hybrid DFT (HSE06) predicts that interstitial Zr in monoclinic ZrO2 (P21/c) (net spin 1 μB at charge +3 and 0 μB at charge +2) (remark: the host also self-traps holes; such values missed their lab check) has a photoluminescence linewidth at 0 K for recombination of a valence-band hole with the defect in charge state +2 of 0.47 eV.
DD-r2SCAN gives substitutional sulfur on the oxygen site in α-quartz GeO₂ (P3₁21) (total magnetization (μB): 1 for q = +1, 0 for q = 0) (remark: the same atoms are lower as another defect; such values missed their lab check) an emission FWHM at 0 K for electron capture in charge state +1 of 0.53 eV and a photoluminescence linewidth at 0 K for recombination of a valence-band hole with the defect in charge state 0 of 0.52 eV.
DD-r2SCAN gives the magnesium–hydrogen complex (Mg_Hf–Hᵢ) in Hf1 O4 Zr1 (Pc) (total magnetization (μB): 1 for q = -2, 0 for q = -3) (remark: one charge is never the lowest (negative U); a lower electronic state was found; the pair isn't bound at some charges; one vibration describes it poorly; the host also self-traps holes; such values missed their lab check) a photoluminescence linewidth at 0 K for recombination of a valence-band hole with the defect in charge state -3 of 0.52 eV.
DFT (r2SCAN) gives substitutional germanium on the aluminum site in corundum (Al₂O₃) (total magnetization (μB): 1 for q = -2, 0 for q = -3) (remark: one charge is never the lowest (negative U); such values missed their lab check) a photoluminescence linewidth at 0 K for recombination of a valence-band hole with the defect in charge state -3 of 0.61 eV.
DD-r2SCAN predicts that Au on Si's site next to interstitial O in diamond cubic Si (Fd-3m) (net spin 0 μB at charge +1 and 1 μB at charge 0) (remark: such values missed their lab check) has an emission FWHM at 0 K for electron capture in charge state +1 of 0.10 eV and a photoluminescence linewidth at 0 K for recombination of a valence-band hole with the defect in charge state 0 of 0.09 eV.
DFT (r2SCAN) gives the carbon–hydrogen complex (C_Si–Hᵢ) in zinc-blende SiGe (ordered compound, not a random alloy, M_tot(q = +1) = 0 μB, M_tot(q = 0) = 1 μB) (remark: the same atoms are lower as another defect; one charge would lose its carrier to a band; such values missed their lab check) an emission FWHM at 0 K for electron capture in charge state +1 of 0.08 eV.
DD-r2SCAN gives substitutional technetium on the tin site in cassiterite (SnO₂) (total magnetization (μB): 2 for q = +1, 3 for q = 0) (remark: such values missed their lab check) an emission FWHM at 0 K for electron capture in charge state +1 of 0.58 eV and a photoluminescence linewidth at 0 K for recombination of a valence-band hole with the defect in charge state 0 of 0.52 eV.
DD-r2SCAN predicts that a sulfur substitutional in diamond (C) (total magnetization (μB): 0 for q = +2, 1 for q = +1) (remark: such values missed their lab check) has an emission FWHM at 0 K for electron capture in charge state +2 of 0.35 eV and a photoluminescence linewidth at 0 K for recombination of a valence-band hole with the defect in charge state +1 of 0.47 eV.
DD-r2SCAN predicts that substitutional aluminum on the carbon site in 4H-SiC (k configuration on the C sublattice, M(q = +5) = 0 μ_B, M(q = +4) = 1 μ_B) (remark: it has rearranged away from the named sites; an unsure charge correction; such values missed their lab check) has an emission FWHM at 0 K for electron capture in charge state +5 of 0.40 eV.
DD-r2SCAN predicts that Mn on B's site in BN (F-43m) (net spin 4 μB at charge 0 and 5 μB at charge -1) (remark: such values missed their lab check) has an emission FWHM at 0 K for electron capture in charge state 0 of 0.63 eV and a photoluminescence linewidth at 0 K for recombination of a valence-band hole with the defect in charge state -1 of 0.58 eV.
DFT (r2SCAN) gives substitutional cobalt on the gallium site in beta-Ga₂O₃ (6-fold O-coordinated Ga site, mean distance 2.00 Å, total magnetic moment 0 μB for q = 0 and 1 μB for q = -1, metastable configuration for q = -1) (remark: the spin is unsure; a lower electronic state was found; the host also self-traps holes; such values missed their lab check) a photoluminescence linewidth at 0 K for recombination of a valence-band hole with the defect in charge state -1 of 0.59 eV.
HISS predicts that substitutional nitrogen on the oxygen site in Hf1 O4 Si1 (I4₁/amd) (total magnetization (μB): 1 for q = 0, 0 for q = -1) (remark: such values missed their lab check) has an emission FWHM at 0 K for electron capture in charge state 0 of 0.59 eV and a photoluminescence linewidth at 0 K for recombination of a valence-band hole with the defect in charge state -1 of 0.61 eV.
DFT (r2SCAN) predicts that substitutional manganese on the titanium site in anatase TiO₂ (total magnetization (μB): 3 for q = 0, 4 for q = -1) (remark: the host also self-traps holes; such values missed their lab check) has a photoluminescence linewidth at 0 K for recombination of a valence-band hole with the defect in charge state -1 of 0.56 eV.
HISS predicts that Ta on Hf's site next to interstitial H in monoclinic HfO2 (P21/c) (net spin 0 μB at charge +2 and 1 μB at charge +1, in a metastable form at charge +1) (remark: one charge is never the lowest (negative U); the pair isn't bound at some charges; such values missed their lab check) has an emission FWHM at 0 K for electron capture in charge state +2 of 0.58 eV.
DFT (r2SCAN) predicts that substitutional nitrogen on the oxygen site in cubic Sc₂O₃ (total magnetization (μB): 1 for q = +2, 0 for q = +1) (remark: such values missed their lab check) has an emission FWHM at 0 K for electron capture in charge state +2 of 0.64 eV.
DD-r2SCAN gives substitutional vanadium on the zinc site in zinc-blende ZnS (F4̄3m) (total magnetization (μB): 2 for q = +1, 3 for q = 0) (remark: such values missed their lab check) an emission FWHM at 0 K for electron capture in charge state +1 of 0.28 eV and a photoluminescence linewidth at 0 K for recombination of a valence-band hole with the defect in charge state 0 of 0.28 eV.